ZnBaSe2 (P4_2/m) | DFT (LDA) | electron effective mass: 0.28 m_e